Cs2SrS2O8 in R-3m
functional: RS-DDH
calculated minimum direct band gap: 9.538 eV

yttrium sesquiselenide in R-3m
functional: HSE06+D3
crystal density: 4.792 g/cm^3
average nearest-neighbor distance: 2.793 Å
a: 4.126 Å
cell length c: 29.25 Å
average Y-site bond length (6 nearest neighbors): 2.880 Å
measured: Y2Se3 (Fddd): density = 5.13 g/cm³

tetrarooseveltite (bismuth(III) arsenate)
functional: DFT (PBEsol)
bulk modulus B: 140 GPa

Ga4AlAs5 (gallium aluminum arsenide) in I-4m2
functional: DFT (PBEsol)
remark: doubtful
static k value: 14.9

InGa6As7 (indium gallium arsenide) in R3m
functional: DFT (r2SCAN)
remark: without LO-TO splitting
top zone-centre optical mode: 280 cm^-1

Tl2SnPbBr6 (thallium tin lead bromide) in R3
functional: BLYP
calculated bandgap energy: 2.17 eV

Y3CuZn3Si2 (yttrium copper zinc silicide) in P-62m
functional: DFT (PBEsol)
remark: without LO-TO splitting
top zone-centre optical mode: 327 cm^-1

SrB2PtO6 in R-3, +3% biaxial strain in the (11-20) plane
functional: DFT (PBEsol)
strain energy: 12.07 meV atom⁻¹
average in-plane stress (σ_xx + σ_yy)/2 (tensile > 0): 5.533 GPa

CdZrGeO5 in C2/c
functional: MACE-MPA-0 (machine-learned potential)
remark: without LO-TO splitting
top zone-centre optical mode: 796 cm^-1

GaAl2P2Sb in I-4m2
functional: DFT (r2SCAN)
lowest zone-centre optic mode frequency (negative when imaginary): 87.68 cm^-1
directionally averaged lattice thermal conductivity κ_L at 300 K: 30.33 W/m-K
phonon thermal conductivity perpendicular to the c-axis at 300 K: 35.17 W/m-K
κ_l,avg (300 K, no isotope scattering): 31.32 W/m-K

ZrPdCuSn intermetallic in F-43m
functional: DFT (PBEsol)
N(E) within ~0.2 eV of E_F: 0.357 states/eV per atom
mean carrier speed at the Fermi energy: 6.370 10⁵ m/s

BaLaAuO4 (barium lanthanum gold oxide) in I4mm
functional: hybrid DFT (HSE06)
cell volume per atom: 16.2 Å³ per atom

Au3NbSe2Te2 in Cmm2
functional: hybrid DFT (HSE06)
calculated minimum direct band gap: 1.913 eV
directionally averaged hole effective mass (harmonic mean): 0.343 m0
isotropic shear modulus μ (Hill approximation): 17.63 GPa
VRH Young's modulus: 44.41 GPa
Poisson's ratio (Voigt–Reuss–Hill average): 0.260
polycrystalline longitudinal sound velocity: 2.665 km s⁻¹

La2PdIrMg4 intermetallic in Amm2
functional: PET-OMAD-S (machine-learned potential)
cell volume per atom: 22.8 Å³ per atom

MgHgS2 (magnesium mercury sulfide) in P-4m2
functional: DFT (PBEsol)
lowest zone-centre optic mode frequency (negative when imaginary): 51.38 cm^-1

AgCr4NiS8 (silver chromium nickel sulfide) in F-43m
functional: DFT-LDA
N(E) within ~0.4 eV of E_F: 0.513 states/eV per atom
degree of spin polarisation around E_F: 49.35 %
largest single-site spin moment (m_max): 2.397 μ_B